{"compound": "trigonal AuSbAs", "space_group": "P3m1", "method": "rev-vdW-DF2", "bulk modulus [GPa]": 82}
{"compound": "tetragonal ordered BaSe0.8Te0.2", "space_group": "I4/m", "method": "LDA (VWN)", "calculated band gap [eV]": 1.75}
{"compound": "tetragonal Ag2AsPN4", "space_group": "I-4", "method": "GGA-PBEsol", "polycrystalline shear wave velocity [km s⁻¹]": 3.016, "elastic-constant Debye temperature TD [K]": 443.7}
{"compound": "NaSnAs", "space_group": "P3m1", "method": "LDA", "modulus of rigidity (Hill average) [GPa]": 17.34, "E_Hill [GPa]": 43.92, "C11 [GPa]": 76.05, "C12 [GPa]": 22.30, "C13 [GPa]": 15.69}
{"compound": "monoclinic YMg2Si2", "space_group": "C2/m", "method": "HSE", "average DOS within approximately ±0.2 eV of the Fermi level [states/eV per atom]": 0.343}
{"compound": "In3Ga3As2Sb4", "space_group": "Pmm2", "method": "HSE", "calculated band gap [eV]": 0.21}
{"compound": "cubic ScRhNiHg", "space_group": "F-43m", "method": "HSE", "remark": "without LO-TO splitting", "maximum zone-center phonon frequency (no LO-TO splitting) [1/cm]": 210}
{"compound": "tetragonal BaIrGe", "space_group": "P4/nmm", "method": "HSE", "calculated band gap [eV]": 0.00}